DFT (r2SCAN) predicts that orthorhombic ordered Ba0.75Ca0.25S in Cmmm has a density of 3.929 g/cm³, a mean nearest-neighbour distance of 3.072 Å, a lattice parameter a of 8.860 Å, a lattice constant b of 12.51 Å, a cell length c of 4.426 Å and a mean S-site bond distance (CN = 6) of 3.132 Å. hybrid DFT (HSE06) gives InCuSnS3 in P21/m a volume of 21.0 Å³ per atom. rVV10 gives trigonal ordered Hf0.5Zr0.5Se1.5Te0.5 in P3m1 ((0001) plane strained biaxially by +2%) (remark: without LO-TO splitting) a top zone-centre optical mode of 225 cm^-1. DFT (r2SCAN) predicts that orthorhombic HfSr2Te4 in Pbam has a theoretical direct gap E_g,dir of 0.746 eV. rVV10 gives trigonal S2Se2SnW in P-3m1 an incompressibility of 41 GPa. DFT (PBEsol) predicts that epsilon-Fe2N-type CV2 has a formation energy per atom of -0.55 eV atom⁻¹. When CV2 (phase not stated) is measured, the formation enthalpy is -147.28 kJ/mol, or -0.50881 eV/atom (298 K). DFT (PBEsol) predicts that tetragonal ordered Si1.5Ge0.5C in I-4m2 has a lowest zone-centre optic mode frequency (negative when imaginary) of 116.2 cm^-1. hybrid DFT (HSE06) gives rhombohedral ordered Mg0.75Zn0.25O in R-3m (ε_[0001] = -1%, uniaxial) a theoretical band gap of 5.26 eV. DFT (r2SCAN) gives YHgO6I in P312 a formation energy per atom of -1.32 eV atom⁻¹. DFT (r2SCAN) gives GaAlN2 in R3m (+2% biaxial strain in the (0001) plane) an out-of-plane strain normal to (0001) of -0.758 %. DFT (PBEsol) predicts that CaLa2Li3 in P4/mmm has a near-Fermi-level density of states (DOS, window half-width ≈ 0.2 eV) of 1.267 states/eV per atom, a modulus of rigidity (Hill average) of 12.33 GPa, a VRH Young's modulus of 30.95 GPa, an elastic tensor component C11 of 30.68 GPa, an elastic tensor component C12 of 15.90 GPa and an elastic tensor component C13 of 16.83 GPa. DFT (r2SCAN) predicts that Ga3AlPSb3 in Cm has a lattice parameter a of 13.99 Å, a lattice constant b of 4.226 Å, a cell length c of 7.314 Å, a density of 4.933 g/cm³, a mean nearest-neighbour distance of 2.512 Å and a β angle of the conventional unit cell of 100.0 deg. SevenNet-l3i5 (machine-learned potential) gives monoclinic BrS2Sb2ScSe2 in C2/m a volume of 26.6 Å³ per atom. DFT (r2SCAN) predicts that monoclinic AlCdN3Si in P21 ((100) plane strained biaxially by +1.5%) (remark: without LO-TO splitting) has a top zone-centre optical mode of 890 cm^-1. DFT (r2SCAN) predicts that cubic CsF6FrPb2 in Fm-3m has a density of 6.460 g/cm³, a mean nearest-neighbour distance of 2.623 Å, a lattice parameter a of 9.688 Å, an average distance from Fr to its 12 nearest neighbors of 3.425 Å and an average distance from Cs to its 12 nearest neighbors of 3.425 Å. hybrid DFT (HSE06) predicts that hexagonal CuLa2LiSi2 in P-6m2 has an incompressibility of 71 GPa. mBEEF gives orthorhombic Bi2Ca4O2Sr in Pmm2 a harmonic mean of the directional hole effective masses of 0.225 m0 and an energy relative to the composition-weighted average of Sr5Bi2O2 and Ca5Bi2O2 in their P4/mmm forms of 9.532 meV/atom. DD-RSH-CAM predicts that rhombohedral ordered Mg0.5Zn0.5CN2 in R-3m ((1,1) superlattice) has a theoretical band gap of 5.53 eV. r2SCAN+rVV10 gives tetragonal BaRh2Sn2 in I4/mmm a near-Fermi-level density of states (DOS, window half-width ≈ 0.2 eV) of 0.396 states/eV per atom. DFT (r2SCAN) predicts that monoclinic AlGaInN3 in Cm has a mean N-site bond distance (CN = 4) of 2.005 Å. DFT (r2SCAN) predicts that rhombohedral BeMgTe4Zn2 in R3m has a volume of 28.3 Å³ per atom. DFT-LDA gives trigonal Al4Cl4SSe3 in P3m1 an ω_max(Γ) of the simulation cell of 571.4 cm^-1 and an energy relative to the composition-weighted average of AlSCl and AlSeCl in their P3m1 forms of 2.118 meV/atom. DFT (PBEsol) gives orthorhombic PbSe3Sn3Te in Amm2 a modulus of rigidity (Hill average) of 25.11 GPa, a VRH Young's modulus of 63.70 GPa, a Poisson's ratio (Hill) of 0.268, a longitudinal wave velocity of the polycrystalline aggregate of 3.406 km s⁻¹, a transverse sound velocity v_t of the polycrystalline aggregate of 1.917 km s⁻¹ and an elastic Debye temperature θ_D of 208.7 K. DFT (r2SCAN) predicts that BeZn2CdTe4 in P-42m has a density of 5.543 g/cm³, a mean nearest-neighbour distance of 2.574 Å, a lattice parameter a of 6.136 Å, a cell length c of 6.067 Å and a mean Te-site bond distance (CN = 4) of 2.651 Å.